| crystal | space group | method | ΔH_mix relative to SrCd (Pm-3m) and BaCd (Pm-3m) [meV/atom] | Hill-averaged Poisson ratio | longitudinal acoustic velocity (polycrystalline average) [km s⁻¹] | speed of sound (shear waves, polycrystal) [km s⁻¹] | Debye temperature from elastic wave velocities [K] |
|---|---|---|---|---|---|---|---|
| ordered Ba0.5Sr0.5Cd | No. 225 | GGA-PBE | 4.023 | 0.246 | 2.784 | 1.615 | 161.1 |